Simulation summary

Formula & Symmetry & Case & Theory & Minimum N-Ru distance [Å] \\
\hline
ruthenium metal & No. 194 & interstitial N paired with F sitting off-centre in the Ru vacancy, pair at 2.42 Å in a cell of 96 lattice sites, no bridging host atoms, 3 Ru in the first shell of F, 5 in that of N & r2SCAN & 1.98 \\